Calculated properties

1. ordered MgHf$_{0.5}$Zr$_{0.5}$N$_{2}$ in No. 10: HISS+SOC (remark: doubtful) electron effective mass 0.36 m₀
2. Al$_{3}$BInP$_{5}$ in No. 8: hybrid DFT (HSE06) (remark: doubtful) electron effective mass 0.42 m₀
3. CaN$_{2}$Si in No. 122: SCAN+rVV10 electron effective mass 1.33 m₀
4. HgBH5 in C2/c: DFT (r2SCAN) electron effective mass 0.35 m₀
5. Al$_{4}$GeS$_{10}$Zr in No. 38: DFT (PBEsol) (remark: doubtful) electron effective mass 0.73 m₀
6. C$_{2}$H$_{9}$N$_{4}$Te$_{4}$P in No. 9: rVV10 electron effective mass 0.98 m₀
7. Ac$_{2}$I$_{2}$Si in No. 164, ε$_{biax}$ = +2% in the (0001) plane, all other strains zero: rev-vdW-DF2 electron effective mass 0.33 m₀
8. Cl$_{6}$MgZn$_{2}$ in No. 12, ε$_{biax}$ = -2.25% in the (001) plane: vdW-DF-cx electron effective mass 0.45 m₀
9. NiAs-type MgTe in No. 194: M06-SX electron effective mass 0.27 m₀
10. β-GaS in P63/mmc, +4.5% shear strain between [11-20] and [1-100]: rev-vdW-DF2 electron effective mass 0.40 m₀
11. HgN3 in P21/c, at 1 GPa: r²SCAN+D3(BJ) electron effective mass 1.42 m₀
12. Ga$_{3}$SbSe$_{2}$Te$_{4}$ in No. 6: r²SCAN+D3(BJ) electron effective mass 0.39 m₀
13. C$_{6}$H$_{5}$FN$_{2}$ in No. 2, under 4 GPa pressure: HSE06+D3 (remark: doubtful) electron effective mass 4.27 m₀
14. C$_{20}$H$_{16}$Br$_{2}$ in No. 2, ε$_{biax}$ = +0.75% in the (001) plane: HSE06+D3 electron effective mass 1.78 m₀
15. Br$_{3}$CsMn in No. 194, ε$_{biax}$ = -1% in the (0001) plane: DFT (r2SCAN) (remark: not the ground state) electron effective mass 1.44 m₀
16. Ga6Al2Se5S3 in P3m1, -1.5% biaxial strain in the (0001) plane: rev-vdW-DF2 electron effective mass 0.68 m₀
17. Br$_{5}$ClGeTl$_{2}$ in No. 107: hybrid DFT (HSE06) electron effective mass 0.39 m₀
18. GaO$_{6}$ScY$_{2}$ in No. 148: LDA+U electron effective mass 0.82 m₀
19. Cl$_{6}$Cs$_{2}$HgPb in No. 225, [111] axis strained uniaxially by -3.6%: MS2 (remark: doubtful) electron effective mass 0.28 m₀
20. SZn in No. 194: DFT (PBEsol) electron effective mass 0.22 m₀; vs observed: SZn (phase not stated): electron mass 0.28 m_e (300 K)
21. C$_{10}$H$_{4}$F$_{2}$O$_{2}$Te in No. 62: r²SCAN+D3(BJ) (remark: doubtful) electron effective mass 2.48 m₀
22. SnGeSi4N8 in Pm, +1% uniaxial strain along [100], other dimensions held: DFT (PBEsol) electron effective mass 0.42 m₀
23. rhombohedral KNbO3 in R3m: WC electron effective mass 0.55 m₀
24. NiPt$_{2}$Si$_{3}$Zr$_{3}$ in No. 156, lattice fixed to that of Ti$_{3}$Pt$_{2}$NiSi$_{3}$: DFT (r2SCAN) electron effective mass 1.16 m₀